Computed values

When a surface Si atom (bonded to 3 O, and to O of the adsorbate; 2.3 Å below the adsorbate-free surface's top heavy atom) beside reacted O2 (turned into CH3O2 (with CH3 from the slab, on Si)) on α-cristobalite SiO2(101) with 4.9 Si-CH3 per nm² (coverage 0.61 per nm²) is calculated with r2SCAN+rVV10 (remark: other products may be lower), the bond length d(Si-O) is 1.61 Å and the r(Si_surf–O_ads) is 1.66 Å.